Calculations on a substitutional Ga impurity at the Nb site in NbAl₃ (I4/mmm) with optB86b-vdW on r2SCAN geometries (remark: not checked against measurements) yield a Ga impurity formation energy, referenced to bulk Ga and bulk Nb of 3.27 eV.

Calculations on an O atom (in C8H24GeO2SbSi2; bonded to C and Ge; accepting an H bond from O; one of 2 alike) of the adsorbed product of the step O-Ge(OMe)3* + Sb(SiMe3)3 → O-Ge(OMe)2(Sb(SiMe3)2)* + SiMe3(OMe) (earlier: Ge(OMe)4 binds at O-H and loses OMe as MeOH) on α-cristobalite SiO₂(101) surface with 4.9 single silanol groups per nm² (adsorbate coverage of 0.61 per nm²) with r2SCAN+rVV10 (remark: the product may have lower forms) yield an internuclear distance of the oxygen-carbon bond of 1.43 Å, an internuclear distance of the oxygen-germanium bond of 1.80 Å, a r(H···A) as hydrogen-bond acceptor from O–H of 1.79 Å and a vertical offset Δz from the highest non-H atom of the pre-adsorption surface of 1.2 Å.

With HSE06, we obtain for O interstitial near the interfaces of HfO₂ on SiO₂ on Si(001) (0.1 Å into the amorphous SiO2 from interface 2, the first interface of SiO2 with HfO2, bonded to 1 Hf + 1 O + 1 Si at charge 0, bonded to 1 Hf + 1 Si at charge -2) (remark: one site in one model; one charge is only metastable; the defect moves or rebonds away from this site; its depth differs with its charge; this method missed its lab check; includes rebonding) a configuration-coordinate difference ΔQ between the -1 and -2 charge states of 22.5 amu^½ Å.

With rev-vdW-DF2, we obtain for an ordered monolayer of the amine C6H7N (R-NH2 → RNH2*, R = phenyl) on bare Pt(111) (3.75 molecules per nm², 1 per cell) (remark: not checked against measurements) a monolayer formation energy per molecule from the uncoated substrate and the vapor (negative values favorable) of -1.20 eV, a monolayer formation energy per unit area from the uncoated surface and the gas (negative if favourable) of -4.5 eV/nm² and a work function of the bare surface of 5.98 eV.

Calculations on a wurtzite-structured Al₀.₈₆B₀.₁₄N(0001) thin film with titanium (0001) top and bottom electrodes shorted together (8 cation planes thick, ordered alloy with zigzag chains of the rarer cation, hcp Ti strained to fit the film, single domain, at the interface that the polarization points toward) with r2SCAN+rVV10 (remark: not checked against measurements; an electrode reconstructed; an interface reacted; the film reconstructed here) yield a N_contacts/A for N(film)–Ti(electrode) of 21.5 per nm², a shortest N(film)–Ti(electrode) distance of 2.02 Å, an average N(film)–Ti(electrode) contact distance of 2.09 Å, a N_contacts/A for B(film)–Ti(electrode) of 3.6 per nm², a shortest B(film)–Ti(electrode) distance of 2.29 Å and an average B(film)–Ti(electrode) contact distance of 2.33 Å.

With HSE06 ΔSCF, we obtain for an In atom (bonded to 4 O at 2.15 to 2.27 Å and 1 In at 2.82 Å; 2.2 Å from the defect's centre; 1.3 Å into the bixbyite In2O3 from the interface) at an O vacancy (charge 0; 0.1 Å into the amorphous Al2O3 from the interface) in a stack of amorphous Al2O3 on bixbyite In2O3(001) (remark: atoms' shifts narrowly missed their lab check; one small model of the interface; includes a wider rearrangement of the stack) a core-level In 3d binding-energy shift (relative to the mean line inside the bixbyite In2O3 without the defect) of -0.11 eV.

Calculations on a pair made of a N vacancy and a substitutional C impurity at the N site in zinc-blende BN (Cs geometry, charge q = +2) with RPBE at r2SCAN's lattice yield a length of the shortest C–B bond at the defect center of 1.480 Å.

With r2SCAN with semicore states, we obtain for an In atom (bonded to 6 O at 2.06 to 2.40 Å) in amorphous In-Ga-Zn oxide (In:Ga:Zn = 3:2:1) (defect-free, quenched sample 3) (remark: such values missed their lab check, which had only other elements; a learned potential made the glass) a ¹¹⁵In quadrupole coupling C_Q (eQV_zz/h) of -226 MHz.

Calculations on the etch step *GaCl + *N + HF(g) + HF(g) → *GaCl-F + *N-H + HF(g), where F is shared with Ga and Ga (HF splitting its H-F bond over GaCl and N, with a second HF as the proton's relay) on GaN(0001) at θ(Cl) = 0.75 ML with respect to top-layer Ga (N site with initial N–Ga bond lengths of 1.93, 1.94, 1.95 and 1.98 Å, cell area 1.05 nm²) with r2SCAN+rVV10 (remark: not checked against measurements; a higher saddle may lie on the way; other bonds change too; the polar slab has an unscreened field; the saddle covers only a later part of the step) yield an activation barrier relative to the adsorbed state of 1.86 eV, a saddle-point energy relative to the separated reactants of 0.66 eV and an effective activation energy Ea,eff (largest uphill climb from any state to a later one, desorption included) of 1.86 eV.

With HSE06 on r2SCAN+rVV10 geometries, we obtain for polar orthorhombic (Pca21) HfO2 with Lu on 6.25% of the cation sites and compensating vacancies on 1.56% of the O sites ((111) film at +2% biaxial strain, one quasi-random Hf30Lu2O63 cell, lowest unconstrained path found for polarization reversal in 32 formula units) a calculated electronic band gap (at the transition state) of 5.43 eV.

With finite-field PBEsol, we obtain for those unreacted Si-H bonds that were held in place (14 per cell) around the step H* + H* → H2(g) (with both atoms from the first of two neighbouring top atoms that aren't dimerised (SiH-H and SiH-H); each site atom also has an outer H) on H-covered Si(001)-2×1 (2.4 nm² cell) (remark: not checked against measurements; the product may have lower forms; each bond is taken as a local mode) a post-reaction IR intensity summed over their stretching modes, with the field perpendicular to the surface of 178 km/mol.

Calculations on a tetragonal P4mm PbZr₀.₅Ti₀.₅O₃(001) ferroelectric capacitor with Ag(001) electrodes under short-circuit boundary conditions (16 cation planes thick, ending in (Zr,Ti)O2 below and PbO above, ordered alloy, fcc Ag strained to fit the film, single domain, polarized toward the top interface, planes counted from the interface that the polarization points away from) with r2SCAN+rVV10 (remark: not checked against measurements) yield an average cation Bader charge in cation layer 1 of 2.40 e, an average cation Bader charge in cation layer 2 of 1.41 e, an average cation Bader charge in cation layer 3 of 2.46 e, an average cation Bader charge in cation layer 4 of 1.40 e, an average cation Bader charge in cation layer 5 of 2.46 e and an average cation Bader charge in cation layer 6 of 1.40 e.